{"compound": "alpha-quartz SiO2", "space_group": "#154", "system": "complex of Cu at an interstitial site and a Hf-on-Si substitution, charge 0, spin 1/2, about C1 symmetry, nucleus: Hf with 4 O at 1.93 to 1.98 Å and 1 Cu at 2.61 Å, part of the defect, 2.61 Å from the atom with the most spin", "method": "DD-PBE0 on HSE06 geometries", "remark": "this charge is never the stable one", "spin density integrated over the atom's Voronoi cell [electrons]": 0.211}
{"compound": "cubic Y2O3", "space_group": "Ia-3", "system": "Ge on Y's site next to a vacancy of O, charge 0, spin 1/2, on the Y site with 6 O at a mean 2.28 Å, about C1 symmetry, nucleus: Y with 5 O at 2.21 to 2.30 Å, 3.79 Å from the atom with the most spin", "method": "DD-PBE0 on HSE06 geometries", "remark": "this charge is never the stable one", "spin density integrated over the atom's Voronoi cell [electrons]": 0.155}
{"compound": "wurtzite AlN", "space_group": "#186", "system": "complex of an Y-on-Al substitution and a Ca-on-Al substitution, charge +1, spin 1, about Cs symmetry, nucleus: Y with 5 N at 2.13 to 2.96 Å, part of the defect, 4.67 Å from the atom with the most spin", "method": "PBEsol on HSE06 geometries", "spin density integrated over the atom's Voronoi cell [electrons]": 0.008}
{"compound": "3C-SiC", "space_group": "#216", "system": "complex of a Si-site vacancy and a P-on-Si substitution, 3C polytype, charge -1, spin 1, about Cs symmetry, nucleus: Si with 4 C at 1.83 to 1.91 Å, 1.83 Å from the atom with the most spin, mean of 2 alike", "method": "r2SCAN on HSE06 geometries", "spin density integrated over the atom's Voronoi cell [electrons]": 0.006}
{"compound": "ZB GaAs", "system": "Fe at an interstitial site, charge +1, spin 3/2, about C3v symmetry, nucleus: Ga with 4 As at 2.45 to 2.47 Å, 4.74 Å from the atom with the most spin, mean of 3 alike", "method": "r2SCAN on HSE06 geometries", "spin density integrated over the atom's Voronoi cell [electrons]": 0.004}
{"compound": "β-Si3N4", "system": "Ir-on-Si substitution, charge -1, spin 1, about Cs symmetry, nucleus: Si with 4 N at 1.66 to 1.76 Å, 2.98 Å from the atom with the most spin, mean of 2 alike", "method": "PBEsol on HSE06 geometries", "remark": "the ground state is unsure", "spin density integrated over the atom's Voronoi cell [electrons]": 0.028}
{"compound": "MgO", "space_group": "#225", "system": "Os-on-Mg substitution, charge -1, spin 1/2, about D4h symmetry, nucleus: Os with 6 O at 2.19 to 2.43 Å, part of the defect and with the most spin", "method": "r2SCAN on HSE06 geometries", "spin density integrated over the atom's Voronoi cell [electrons]": 0.675}
{"compound": "HfZrO4", "space_group": "Pc", "system": "Al on Hf's site next to Sc on Hf's site, polar orthorhombic phase, Hf and Zr in alternate (001) planes, charge -1, spin 1/2, about C1 symmetry, nucleus: Hf with 7 O at 2.03 to 2.31 Å, 4.81 Å from the atom with the most spin", "method": "PBEsol on HSE06 geometries", "remark": "this charge is never the stable one", "spin density integrated over the atom's Voronoi cell [electrons]": 0.001}